DFT results

- tantalum digermanide (11-20) surface (P6<sub>2</sub>22), 9.1 Å slab: DFT (LDA) (remark: doubtful) density of electronic states g(E) within roughly 0.2 eV on either side of the Fermi level 0.359 states/eV per atom
- Ag<sub>3</sub>AuY<sub>2</sub> (110) surface (P4mm), 7.8 Å slab: SOGGA density of electronic states g(E) within roughly 0.2 eV on either side of the Fermi level 0.701 states/eV per atom
- Cr<sub>4</sub>Mo<sub>3</sub>V<sub>2</sub> (10-10) surface (P-3m1), 14.5 Å slab: DFT-HSE06 density of electronic states g(E) within roughly 0.2 eV on either side of the Fermi level 0.434 states/eV per atom
- CoSiZr<sub>2</sub> (010) surface (Pmc2<sub>1</sub>), 5.3 Å slab: r2SCAN+rVV10 density of electronic states g(E) within roughly 0.2 eV on either side of the Fermi level 0.870 states/eV per atom
- GeNi<sub>6</sub>Te<sub>2</sub> (100) surface (I4mm), 3.7 Å slab: DFT-HSE06 density of electronic states g(E) within roughly 0.2 eV on either side of the Fermi level 0.409 states/eV per atom
- PtV<sub>4</sub> (10-11) surface (R-3m), 10.5 Å slab: TASK density of electronic states g(E) within roughly 0.2 eV on either side of the Fermi level 0.936 states/eV per atom
- SrAu2Ge2 (P4/nmm), (110) surface, 6.7 Å film: DFT-r2SCAN density of electronic states g(E) within roughly 0.2 eV on either side of the Fermi level 0.550 states/eV per atom
- Ag<sub>2</sub>LaZn (10-10) surface (R-3m), 7.9 Å slab: DFT-r2SCAN density of electronic states g(E) within roughly 0.2 eV on either side of the Fermi level 0.729 states/eV per atom
- Ag<sub>5</sub>Pt<sub>4</sub> (110) surface (I4/mmm), 12.0 Å slab: r2SCAN+SOC density of electronic states g(E) within roughly 0.2 eV on either side of the Fermi level 0.671 states/eV per atom
- In<sub>3</sub>Se (11-20) surface (R-3m), 7.8 Å slab: DFT-HSE06 (remark: doubtful) density of electronic states g(E) within roughly 0.2 eV on either side of the Fermi level 0.331 states/eV per atom
- NbRh (P21/m): DFT-r2SCAN density of electronic states g(E) within roughly 0.2 eV on either side of the Fermi level 0.683 states/eV per atom, average band velocity magnitude at E<sub>F</sub> 4.903 10⁵ m/s
- MoSe<sub>2</sub>Te<sub>2</sub>V (Pm), 2D form, 1 ML: DFT (LDA) density of electronic states g(E) within roughly 0.2 eV on either side of the Fermi level 0.785 states/eV per atom, DOS spin polarization near E<sub>F</sub> -7.42 %, highest spin moment of any atom 0.282 Bohr magnetons
- Ag<sub>2</sub>MgSe<sub>4</sub>Te (110) surface (Imma), 11.1 Å slab: DFT-PBEsol density of electronic states g(E) within roughly 0.2 eV on either side of the Fermi level 0.439 states/eV per atom
- YNiO3 (Pnma), (100) surface, 11.0 Å film: DFT-r2SCAN density of electronic states g(E) within roughly 0.2 eV on either side of the Fermi level 0.118 states/eV per atom, DOS spin polarization near E<sub>F</sub> 99.09 %, highest spin moment of any atom 0.964 Bohr magnetons
- CaLaZn (100) surface (I4mm), 5.4 Å slab: DFT-r2SCAN density of electronic states g(E) within roughly 0.2 eV on either side of the Fermi level 0.776 states/eV per atom
- Au<sub>3</sub>Cu (10-11) surface (P6<sub>3</sub>/mmc), 10.1 Å slab: DFT-PBEsol density of electronic states g(E) within roughly 0.2 eV on either side of the Fermi level 0.293 states/eV per atom